Computed values

Crystal; Space group; Case; Method; CBM depth below vacuum [eV]
monoclinic LaP₂(010) surface; Cc; terminated by P over La, from the bulk band edges; DFT-HSE06; 2.9
orthorhombic HfS₃(170) surface; Cmcm; terminated by S over S, Hf, S, S, S, S, Hf, S and Hf, from the bulk band edges; r²SCAN+rVV10; 4.7